DFT results

According to r2SCAN on HSE06 geometries, the P_Si-Mg_Si complex in 4H-SiC (4H polytype, charge +1, spin 1, on the quasi-cubic site of Si and the quasi-cubic site of Si, about C1 symmetry, nucleus: C with 3 Si at 1.83 to 1.84 Å and 1 Mg at 2.10 Å, 3.42 Å from the atom with the most spin) (remark: in a test radical the isotropic part was over 25% off the all-electron value) has a carbon-13 contact hyperfine coupling of 16.0 MHz and a ¹³C anisotropic hyperfine parameter b (A∥ = a + 2b) of 9.19 MHz. At the LDA on r2SCAN+rVV10 geometries level, a slab model of the monoclinic ZrO2 (001) surface (P21/c, free-standing, 6 cation layers) (2×1, no adsorbates, 1 Al_Zr + 1 F_O / 54 Å², dopants in cation layer 2 counted from the surface) (remark: not checked against measurements) shows a doping energy per Al atom with corundum Al2O3 and HF as reservoirs, forming monoclinic ZrO2 and H2O of -0.225 eV per Al and a doping-induced shift of the dopant-side vacuum level relative to the far-side vacuum level of -0.04 eV. According to PBEsol on HSE06 geometries, the H_i-O_P complex in GaP (charge +1, spin 1/2, about Cs symmetry, nucleus: O with 1 H at 0.99 Å and 2 Ga at 2.03 to 2.04 Å, part of the defect, 3.17 Å from the atom with the most spin) (remark: this charge is never the stable one) has an isotropic ¹⁷O HFCC of -125 MHz, an electron–nuclear dipolar coupling constant T for ¹⁷O (A∥ = A_iso + 2T) of -9.14 MHz, a ¹⁷O nuclear quadrupole coupling e²Qq/h of 5.50 MHz and a spin density integrated over the atom's Voronoi cell of 0.064 electrons. According to transition-state theory on HSE06//r2SCAN+rVV10 with r2SCAN+rVV10's prefactor, one gold atom adsorbed on a 1T-phase SnS2 monolayer (remark: the same calculation in r2SCAN+rVV10 missed its lab check on barriers; the program warned about an electronic state; may depend on the cell and k-mesh) has a per-path rate constant for hopping in the lowest-barrier direction at 25 °C of 15000 s⁻¹, a per-path rate constant for hopping in the lowest-barrier direction at 100 °C of 820000 s⁻¹, a per-path rate constant for hopping in the lowest-barrier direction at 250 °C of 7.6e+07 s⁻¹ and a per-path rate constant for hopping in the lowest-barrier direction at 400 °C of 9.4e+08 s⁻¹. According to optB86b-vdW on r2SCAN geometries, Ni diffusing by the vacancy mechanism in RuTi in #221 (at a Ti lattice site with a paired Ti vacancy, rich limits bounded by the pure elements or by spontaneously forming vacancies, no competing compounds included) (remark: the same calculation in r2SCAN missed its lab check; an upper bound; diffusion in real samples may be far faster) has an activation energy of diffusion with equilibrium vacancies, Ru-rich of 4.76 eV and an activation energy of diffusion with equilibrium vacancies, Ti-rich of 6.29 eV. At the HSE06 on r2SCAN geometries level, an O atom (bonded to 1 In, 1 Ga and 1 Zn; 3.28 Å from the defect) at an O vacancy (charge +2; the missing O was bonded to 1 In and 2 Ga; nearest metals Ga at 2.6 Å, In at 2.6 Å, Ga at 2.8 Å, Ga at 3.0 Å and Ga at 3.2 Å) in amorphous indium gallium zinc oxide with an atomic ratio of In:Ga:Zn = 1:4:1 (remark: such values missed their lab check; a learned potential made the glass) shows a ¹⁷O NMR quadrupolar coupling parameter C_Q of 5.91 MHz. According to r2SCAN+rVV10, the etch step (*Ge)GeF3 + *Ge-F → *Ge + *Ge + GeF4(g) (GeF4 leaving, with a neighbour's F; once the site has reacted with 2 F2) on Ge(110), with one F on each top Ge atom (1.36 nm² cell) (remark: its k-points omit Γ, so the gap may be too wide) has a theoretical thin-slab energy gap before the reaction step, taking surface states into account of 1.99 eV and a theoretical transition-state bandgap of the thin slab with surface states of 1.35 eV. According to r2SCAN meta-GGA, polar orthorhombic (Pca21) ZrO2 with La on 6.25% of the cation sites and compensating vacancies on 1.56% of the O sites ((111) film, 0% biaxial strain, Zr30La2O63 SQS cell, homogeneous polarization switching via Pbcm with O crossing the cation planes) (remark: not checked against measurements) has a polarisation switching barrier of 135.0 meV per formula unit, an end-point energy difference of the switching path (final minus initial) at fixed dopant arrangement of 5.5 meV per formula unit and a c-axis spontaneous polarization, half the polarization change on switching of 66.8 μC cm⁻².